Calculated properties

formula & symmetry & theory & elastic constant C13 [GPa] & elastic constant C33 [GPa] & elastic constant C44 [GPa] & Poisson's ratio (Hill average) & longitudinal speed of sound in a polycrystal [km/s] & transverse speed of sound in a polycrystal [km/s] \\
\hline
Ga1 In1 S3 & R32, No. 155 & DFT (r2SCAN) & 53.96 & 141.4 & 22.09 & 0.350 & 5.283 & 2.539 \\